Computed values

Compound & Symmetry & System & Method & Remark & Result \\
\hline
clean (110) surface of molybdenum & - & reaction CH3S* → CH3* + S* at a full inhibitor layer of methanethiol (bound by MeSH → CH3S* + ½ H2; 7.8 per nm²), 1.54 nm² cell & r²SCAN+rVV10 & - & S–C separation at the saddle point for the bond that breaks 2.15 Å; lower limit of the transition-state imaginary frequency 338 cm⁻¹; ΔE_ZPE‡ -0.06 eV \\
amorphous In-Ga-Zn oxide (In:Ga:Zn = 3:1:2) & - & O atom (bonded to 3 In and 1 Zn; 3.93 Å from the defect) at an O vacancy holding one H (charge +1; as H on metal; the missing O was bonded to 4 In; nearest metals In at 2.1 Å, In at 2.3 Å, In at 2.3 Å, In at 2.5 Å and Ga at 3.5 Å) & HSE06 on r²SCAN geometries & such values missed their lab check; a learned potential made the glass & ¹⁷O C_Q -3.37 MHz \\
amorphous silicon oxycarbide with 9% C and no H (modelled as Si42C10O64) & - & reaction Si-O + HCl → Si-Cl + H-O of one molecule with one Si-O bond, at one 1.65 Å bond picked for a low transition state, with the attacked Si bonded to 3 O and 1 C, and the leaving O to 2 Si at an angle of 92° to the bond & rev-vdW-DF2 on r²SCAN+rVV10 geometries & barely checked against measurements; the glass is a bond-switching model; probably about 0.2 eV too low, to judge by coupled cluster on molecules; the highest of 2 saddles & barrier height ΔE‡ relative to the infinitely separated molecule and glass 0.11 eV; transition-state energy above the molecule's lowest state beside the bond 0.62 eV \\
Sn substituting for Ru at the Σ3 (112)[1-10] symmetric tilt grain boundary in CsCl-type RuAl & - & 1.15 solute atoms per nm² & PBEsol + Landauer transport & the same calculation in r2SCAN missed its lab check on pure metals' clean boundaries; may not be converged & solute-induced increase in specific grain boundary resistance 0.233 fΩ m²; area-specific resistance 0.855 fΩ m²; electron reflection coefficient R (mean) 53.9 %; conductance per area from the Landauer formula 0.6296 ×10¹⁵ S/m² \\
3C-SiC (F-43m) with Te on 3.7% of the C sites (1.8×10²¹ cm⁻³) & - & periodic array of neutral dopants, at the undoped r2SCAN lattice, no spin-orbit coupling & LAK on r²SCAN geometries & not checked against measurements; its carriers just fill a band of the ordered array, and might be free in a random alloy & host-core-aligned shift of the valence band maximum (VBM) with doping 0.224 eV; Bloch character retained by the valence band edge 68 %; Te share of the VB edge 22 %; CBM shift upon doping, with host-core alignment -0.491 eV; Bloch spectral weight of the CB edge 89 %; Te contribution to the conduction band minimum 4.9 % \\
interstitial La in a-SiCN:H with 39 at.% H & - & charge +1, Fermi level at mid-gap, mean over cells' lowest sites & PBEsol on r²SCAN geometries & not checked against measurements; the glass is a bond-switching model & solution energy with bulk lanthanum as the reference state -0.57 eV; solution energy relative to a free La atom -5.31 eV \\
TiN(001)/a-Ta2O5/TiN(001) stack with 5.2 excess O nm⁻² and an interstitial H & - & 2.4 Å from the electrode's outer plane at interface 1, 8.6×10¹³ per cm² & r²SCAN & one site in one model & Bader electron transfer from the defect to the electrode 0.32; length of the shortest bond formed by the H atom, with O 0.970 Å; QTAIM atomic charge of H 0.61 e \\
SiO2 on (110)-oriented Si & - & O atom (bonded to 2 Si at 1.63 to 1.67 Å with an angle of 127°; 3.3 Å from the defect's centre; 0.9 Å into the amorphous SiO2 from the interface) at a Si dangling bond (backed by three Si, a centre of the Pb family) (charge 0; spin moment 1 μB; 0.9 Å into the Si from the interface) in a stack & HSE & one small model of the interface & ground-state IAO charge of O -0.90 e \\
amorphous HfO2 surface bearing 6.7 OH groups per nm² & - & reaction O-H* + RuCp2 → O-Ru(C5H5)* + CpH (RuCp2 = bis(cyclopentadienyl)ruthenium), 1.19 nm² cell & r²SCAN+rVV10 & one patch of a glass that a learned potential made & newly formed Ru-O bond length in the product 2.13 Å \\
clean (111) surface of copper & - & reaction Ru(tmm)(CO)3 → Ru(tmm)(CO)2* + CO* (Ru(tmm)(CO)3 = tricarbonyl(trimethylenemethane)ruthenium) at a full inhibitor layer of 1-octanethiol (bound by OctSH → C8H17S* + ½ H2; 6.1 per nm²), less one molecule per cell,, 1.48 nm² cell, gas at 10 Pa & transition-state theory on optB88-vdW//r²SCAN+rVV10 & not checked against measurements; a higher saddle may lie on the way; an unconfirmed saddle; the inhibitors move aside, over an unknown barrier; the product can fall back, so it assumes a further step that takes 1 s; with estimated vibrations & log10(r_net / s⁻¹) per site at 150 °C, competing reactions neglected -44.0; log10(r_net / s⁻¹) per site at 250 °C, competing reactions neglected -38.1; log10(r_net / s⁻¹) per site at 350 °C, competing reactions neglected -34.1 \\
amorphous Ta2O5 surface bearing 4.7 OH groups per nm² & - & reaction O-H* + HfCl4 → O-HfCl3* + HCl at a full inhibitor layer of bis(dimethylamino)dimethylsilane (bound by SiMe2(NMe2)2 + H* → SiC4H12N* + C2H7N; 3.1 per nm²), less one molecule per cell,, 1.27 nm² cell, gas at 10 Pa & transition-state theory on r²SCAN+rVV10 & not checked against measurements; one patch of a glass that a learned potential made; other bonds change too; the slab has a lower form; with estimated vibrations & log10(r_net / s⁻¹) per site at 150 °C, competing reactions neglected 3.0; log10(r_net / s⁻¹) per site at 250 °C, competing reactions neglected 2.3; log10(r_net / s⁻¹) per site at 350 °C, competing reactions neglected 1.8 \\
BaAlGeF & P4/nmm & r2SCAN structure & r²SCAN + Boltzmann transport with a constant mean free path & not checked against measurements & transverse orbital magnetoresistance ratio averaged over three axes for field times mean free path of 100 T nm 7.2 %; transverse orbital magnetoresistance ratio averaged over three axes for field times mean free path of 1000 T nm 210 %; three-axis-averaged longitudinal orbital magnetoresistance at Bλ = 100 T·nm 4.9 %; three-axis-averaged longitudinal orbital magnetoresistance at Bλ = 1000 T·nm 35 % \\
near-interfacial H_i defect in the SiO2-on-4H-SiC(1-100) structure & - & 0.9 Å into the amorphous SiO2 from interface 1, bonded to 1 O at charge +1, bonded to 1 O at charge -1 & HSE & one site in one model; a metastable level; the H stays a proton, with its electrons on the stack's own atoms; this method missed its lab check & vertical 0-to--1 level measured from the valence band maximum of 4H-SiC 2.88 eV; energy gained by relaxing the defect in charge state -1 from the geometry of charge state 0 1.22 eV; vertical -1-to-0 level measured from the valence band maximum of 4H-SiC 0.90 eV; energy gained by relaxing the defect in charge state 0 from the geometry of charge state -1 0.76 eV; ΔQ = (Σ mi ΔR_i²)^½ between charge states 0 and -1 3.5 amu^½ Å \\
F-terminated amorphous Al2O3 (7.2 F nm⁻²) & - & Al atom (bonded to 2 C and Cl, and to F of the surface) of intact adsorbed AlMe2Cl, coverage 0.90 per nm² & HSE06 ΔSCF on r²SCAN+rVV10 geometries & its lab check passed, but had no case like this; one small patch, and a learned potential made the glass; the surface is metastable, as it has a lower form; a bond of the surface opens & Al 2p3/2 chemical shift referenced to the substrate's own Al 2p3/2 line -1.13 eV \\
gaseous SiCl2⁻ & - & doublet, anion of: silicon dichloride & ωB97X-D3(BJ) & - & r(Si-Cl) (center to ligand) 2.208 Å; ∠Cl–Si–Cl 98 ° \\
amorphous In-Ga-Zn oxide (In:Ga:Zn = 2:1:2) & - & H atom (of a hydroxyl; nearest O at 1.004 and 1.65 Å; its O has Zn at 1.96 Å (which has 3 O), Ga at 1.96 Å (5 O), Zn at 2.24 Å (5 O)) at interstitial H (charge -1; as a hydroxyl; nearest metals Ga at 2.4 Å, Zn at 2.4 Å, Zn at 2.6 Å, Zn at 2.7 Å and Zn at 2.9 Å) & r²SCAN & such values missed their lab check, which had only other elements; a learned potential made the glass; metals trap two of the electrons, and in HSE06 such forms are almost never as stable as charge +1; includes a lasting rearrangement of the glass & NQCC C_Q for ²H 0.183 MHz; electric-field-gradient (EFG) asymmetry η 0.08 \\
amorphous In-Ga-Zn oxide (In:Ga:Zn = 1:3:6) & - & Zn atom (bonded to 4 O; 3.48 Å from the defect) at an O vacancy (charge +2; the missing O was bonded to 2 Ga and 1 Zn; nearest metals Ga at 1.8 Å, Zn at 2.0 Å, Ga at 2.7 Å, Zn at 3.0 Å and Zn at 3.5 Å) & HSE06 on r²SCAN geometries & such values missed their lab check; a learned potential made the glass; includes a lasting rearrangement of the glass; the sign means little, as η is near 1 & ⁶⁷Zn quadrupole coupling C_Q (eQV_zz/h) 21.4 MHz \\
In2O3 (bixbyite), (111) surface, no adsorbates & - & ligand transfer O* + NbCl5 → O-NbCl4* + Cl*, which hands Cl to a top In atom (originally bonded to 5 O), 1.78 nm² cell & RPBE//r²SCAN+rVV10 & not checked against measurements & initial-state adsorption energy E_ads (negative values indicate binding) -0.90 eV \\
the reaction CH3NHCHCH2* → CH3NHCCH2* + H* on Co(0001) & - & - & harmonic transition-state theory on optB88-vdW//rev-vdW-DF2 & the same calculation in rev-vdW-DF2 missed its lab check on barriers & log10 kf(200 °C) in s⁻¹ 8.8; log10 kf(300 °C) in s⁻¹ 9.7; log10 kf(400 °C) in s⁻¹ 10.3; common logarithm of the rate constant of the back reaction in s⁻¹ per site, at 300 °C and unit coverages 8.5; log10 of the fraction of gas-phase collisions with the surface that lead to reaction at 300 °C 0.0 \\
vapor-phase elimination of atomic H from AlH(NH2) to give Al(NH2) & - & - & r²SCAN-D4//ωB97X-D3(BJ) & not checked against measurements & BDE(0 K) 1.99 eV \\
Si & - & H(i) center, charge -1, C3v symmetry, local vibrational mode: the 2nd highest of 2, a bend or wag of H across its bond to Si, 2-fold degenerate & r²SCAN & may depend on the cell's size and k-points & change in harmonic wavenumber upon deuteration at the defect's H site -205.8 cm⁻¹; ratio of harmonic wavenumbers before and after replacing the H atom in the defect with deuterium 1.377 \\
gas-phase dissociative ionization e⁻ + Ge(allyl)Cl3 → GeCl3⁺ + allyl + 2 e⁻ & - & - & B2GP-PLYP-D3(BJ)//ωB97X-D3(BJ) & not checked against measurements & 0 K thermochemical threshold energy 11.20 eV \\
BPSG with an atomic ratio B:P:Si = 3:2:14 (modeled as Si28B6P4O75) & - & reaction Si-O + NH3 → Si-NH2 + H-O of one molecule with one Si-O bond, at one 1.65 Å bond picked for a low product, with the attacked Si bonded to 4 O, and the leaving O to 1 P and 1 Si at an angle of 137° to the bond & transition-state theory on r²SCAN+rVV10 & not checked against measurements; the glass is a bond-switching model; rough, as the saddle's unstable mode wasn't resolved; no tunnelling or back reaction & log10 of the pre-exponential factor in s⁻¹ at 25 °C, including the zero-point contribution 13.3; log10 of the rate constant in s⁻¹ from the pre-reaction complex at 400 °C 6.1; log10(r/s⁻¹) for the per-bond rate r at 400 °C and an equilibrium gas pressure of 1 bar -1.0; log10 of the pre-exponential factor in s⁻¹ at 400 °C, including the zero-point contribution 13.0; log10 of the rate constant in s⁻¹ from the pre-reaction complex at 900 °C 8.9; log10(r/s⁻¹) for the per-bond rate r at 900 °C and an equilibrium gas pressure of 1 bar 1.4 \\
a-In–Ga–Zn–O with cation ratio In:Ga:Zn = 2:1:3 & - & O atom (bonded to 1 Ga and 2 Zn at 1.84 to 2.09 Å), defect-free, quenched sample 2 & r²SCAN with semicore states & such values missed their lab check; a learned potential made the glass & ¹⁷O C_Q -3.46 MHz \\
reaction SiCH3* + H* → CH4* + Si* on Si-terminated TiSi(210) (axes b < c < a) & - & - & harmonic transition-state theory on r²SCAN+rVV10//rev-vdW-DF2 & the same calculation in rev-vdW-DF2 missed its lab check on barriers; a lower path, on which other bonds change too, may exist & log10 of the forward rate coefficient in s⁻¹ per surface site at 200 °C, for unit coverages of the reactants -8.5; log10 of the forward rate coefficient in s⁻¹ per surface site at 300 °C, for unit coverages of the reactants -4.5; log10 of the forward rate coefficient in s⁻¹ per surface site at 400 °C, for unit coverages of the reactants -1.7; common logarithm of the rate constant of the back reaction in s⁻¹ per site, at 300 °C and unit coverages -6.9 \\
gaseous BFCl2 & - & name: dichlorofluoroborane & r²SCAN-D4//ωB97X-D3(BJ) & this method's mean absolute error is over its lab check's limit & vertical ionization energy 11.66 eV \\
gaseous OsF2⁺ & - & sextet, cation of: osmium difluoride & r²SCAN-D4//ωB97X-D3(BJ) & the doublet is spin-contaminated, so the true gap may differ much & electronic energy difference, doublet minus sextet 0.65 eV \\
pristine TiN(100) & - & reaction EtOH → C2H5O* + H* (by C-H scission, with the H going to the surface's N; EtOH = ethanol), 1.16 nm² cell, gas at 10 Pa & transition-state theory on r²SCAN+rVV10 & this method missed its lab check on sticking probabilities; with estimated vibrations & log10 of the first-order pre-exponential factor for reaction of the adsorbed species in s⁻¹ at 250 °C 12.6; log10 of the forward rate constant from the adsorbed state (s⁻¹) at 250 °C 2.2 \\
SiOCH, modeled as methylated amorphous SiO2 with 2.8 Si-CH3 and 1.4 OH per nm² & - & reaction O-H* + Ru(tmm)(CO)3 → O-Ru(CO)3(tmm·H)* (Ru(tmm)(CO)3 = tricarbonyl(trimethylenemethane)ruthenium) at a full inhibitor layer of octylphosphonic acid (bound by OctPO3H2 + OH* → PC8H18O3* + H2O; 0.7 per nm²), 1.45 nm² cell & r²SCAN+rVV10 & one patch of a glass that a learned potential made; the slab may have a lower form & QTAIM charge of the reacting O atom at the transition state -1.44 e; QTAIM charge of the reacting H atom at the transition state 0.51 e; QTAIM charge of the reacting Ru atom at the transition state 0.99 e; QTAIM charge of the reacting C atom at the transition state -0.18 e \\
bare TiN(100) versus methylated amorphous SiO2 (a model of SiOCH), with 2.8 Si-CH3 and 1.4 OH per nm² & - & initial uptake of bis(ethylcyclopentadienyl)ruthenium after the inhibitor butylphosphonic acid (100 Pa; a layer with a one-molecule gap in each cell wherever it stays, which leaves SiOCH with none), precursor at 10 Pa & transition-state theory on r²SCAN+rVV10 (no better than guessing on published processes) & this method missed its lab check on sticking probabilities; first steps on ideal surfaces, not a film's selectivity; one patch of a glass that a learned potential made; the slab may have a lower form; this approach missed its lab check on selectivity; uptake on SiOCH may be too high; uptake on TiN(100) may be too low & log10(rate on TiN(100) / rate on SiOCH) at 250 °C -44.7; log10(rate on TiN(100) / rate on SiOCH) at 350 °C -38.3 \\
a Ga dangling bond (backed by three N) near the interface of SiO2 on the polar faces of GaN & - & 0.7 Å into the GaN from interface 1, the Ga face, (0001), of GaN against SiO2, total charge 0, reaction: Ga• + H2O → Ga-OH + H & r²SCAN+rVV10 & one path at one site in one model; the released atom ends up bonded, not free; not checked against measurements & ΔEIS vs. DB⁰ + H2O(g) -1.70 eV \\
AlMe3 adsorbed on GaN(0001), with H on three in four of the top Ga atoms & - & coverage 0.95 per nm², intact & HSE06-D3//r²SCAN+rVV10 & not checked against measurements; the slab has an unscreened polarization field; a bond of the surface opens & adsorption energy with respect to half a free trimethylaluminium dimer -1.33 eV \\